O vacancy near the interface of Hf0.5Zr0.5O2 on SiO2 on Si(001), Si(001)/a-SiO2, lower interface (#4), 2.6 Å into the SiO2, bonded to 2 Si; HISS (remark: one site in one model; one charge is only metastable; includes a wider rearrangement of the stack; not converged with the cell's size; the same calculation in HSE06 missed its lab check); transition level above valence band of Si (+1/0) -0.94 eV
Se replacing Si near the interface of SiO2 on Si(001), d_int = 3.7 Å (in Si, from interface #1); TASK (remark: one site in one model; the same calculation in HSE06 missed its lab check); transition level above valence band of Si (+2/+1) 0.07 eV; transition level above valence band of Si (+1/0) 0.81 eV
interfacial O-vacancy–OH complex at the Si4O5N2/Si(001) heterojunction, 0.3 Å from interface 1 on the amorphous Si4O5N2 side; TASK (remark: one site in one model; one charge is only metastable; a lower structure may be missing; a nearby site is lower; a lower state of another sort isn't counted; its depth differs with its charge; the same calculation in HSE06 missed its lab check); transition level above valence band of Si (+1/0) -0.11 eV
boron substituting for silicon with added hydrogen close to the interface between HfO2 and Si(001), top interface HfO2/Si(001), no. 1, 8.6 Å on the Si side; HSE06 (remark: one site in one model; one charge is only metastable; the passivant doesn't stay bonded at the defect; this method missed its lab check); transition level above valence band of Si (-1/-2) 1.49 eV